DFT results

## diamond cubic Si (space group Fd-3m), Pt on Si's site next to interstitial O, charge -1, spin 1/2, about Cs symmetry, nucleus: Pt with 4 Si at 2.29 to 2.34 Å, part of the defect and with the most spin
HSE06 hybrid DFT results
remark: sensitive to the k-mesh
net spin on the atom (in its Voronoi cell): 0.215 electrons
net s spin on the atom (in its PAW sphere): -0.003 electrons
net p spin on the atom (in its PAW sphere): 0.027 electrons
net d spin on the atom (in its PAW sphere): 0.059 electrons

## gallium(III) phosphide, gallium self-interstitial, charge +2, spin 1/2, about Td symmetry, nucleus: P with 4 Ga at 2.35 to 2.36 Å, 9.74 Å from the atom with the most spin, mean of 12 alike
PBEsol on HSE06 geometries results
net spin on the atom (in its Voronoi cell): 0.004 electrons

## carbon (space group Fd-3m, No. 227), substitutional copper atom, charge 0, spin 3/2, about Td symmetry, nucleus: C with 4 C at 1.53 to 1.54 Å, 5.05 Å from the atom with the most spin, mean of 12 alike
r2SCAN on HSE06 geometries results
net spin on the atom (in its Voronoi cell): 0.007 electrons

## zinc-blende SiGe (space group F-43m), interstitial C, an ordered alloy, charge -1, spin 1/2, about Cs symmetry, nucleus: Ge with 4 Si at 2.42 to 2.51 Å, 3.45 Å from the atom with the most spin
HSE06 hybrid DFT results
net spin on the atom (in its Voronoi cell): 0.033 electrons
net s spin on the atom (in its PAW sphere): 0.009 electrons
net p spin on the atom (in its PAW sphere): -0.004 electrons
net d spin on the atom (in its PAW sphere): 0.005 electrons